DFT results

Calculations on neutral V(P) (site 2 of 4) in monoclinic In3Ga2P4As (space group No. 8) (30-atom cell) with DFT (r2SCAN) yield an average outward relaxation of the first-neighbor shell around the defect of -0.160 Å and a largest displacement of a host atom of 0.479 Å.
Calculations on Fe(Ti) (12-fold site) in orthorhombic Ti3B4 (space group No. 71) (16.7% Fe) with mBEEF yield an electronic DOS in a window of about ±0.4 eV centered on the Fermi energy of 0.399 states/eV per atom, a spin polarisation in the vicinity of the Fermi level of 3.53 %, a total spin moment m_s of the cell of 2.849 μ_B and a maximum atom-resolved spin moment of 2.718 μ_B.